{"formula": "SrFeRu2O6", "sg": "Fm-3m, No. 225", "xc": "PET-OMat-S (machine-learned potential)", "incompressibility [GPa]": 163}
{"formula": "ZrTaGe2", "sg": "Pmmm, No. 47", "xc": "GGA-PBE", "incompressibility [GPa]": 130}
{"formula": "ordered Cd0.5Hg0.5S", "sg": "P-4m2, No. 115", "case": "in the CdHgSe2 lattice", "xc": "GGA-PBE", "incompressibility [GPa]": 26}
{"formula": "ordered AlP0.4As0.4Sb0.2", "sg": "Imm2, No. 44", "xc": "GGA-PBEsol", "incompressibility [GPa]": 73}
{"formula": "ordered NiGe0.25Si0.75", "sg": "Pm, No. 6", "xc": "SevenNet-0 (machine-learned potential)", "incompressibility [GPa]": 157}
{"formula": "HfTi5N6", "sg": "P2/m", "xc": "PET-OMat-S (machine-learned potential)", "incompressibility [GPa]": 263}
{"formula": "ordered AlP0.5As0.5", "sg": "R3m, No. 160", "case": "in the Ga2PAs lattice", "xc": "MACE-MPA-0+D3(BJ) (machine-learned potential)", "incompressibility [GPa]": 94}
{"formula": "MgCd2CuO4", "sg": "P3m1, No. 156", "xc": "MACE-MPA-0 (machine-learned potential)", "incompressibility [GPa]": 94}
{"formula": "FeCoNi2", "sg": "Pmmm, No. 47", "xc": "EAM (force field)", "incompressibility [GPa]": 163}
{"formula": "ordered Mg0.25Zn0.75S0.5Te0.5", "sg": "P3m1, No. 156", "xc": "PET-OMAD-S (machine-learned potential)", "incompressibility [GPa]": 55}
{"formula": "Hf3VB4", "sg": "Pm, No. 6", "xc": "PET-OMat-S (machine-learned potential)", "incompressibility [GPa]": 198}
{"formula": "vacancy-ordered double perovskite caesium hexachloromolybdate(IV)", "xc": "GGA-PBE", "incompressibility [GPa]": 8}